compound & symmetry & functional & mass per unit volume [g/cc] & formation energy ΔEcp relative to the most competing phases [meV atom⁻¹] & atomization energy per atom [eV/atom] & DOS at the Fermi level [per eV per atom] \\
\hline
trigonal Be6BN4 & P3m1, no. 156 & DFT (r2SCAN) & 2.68 & 156 & 5.32 & 0.03 \\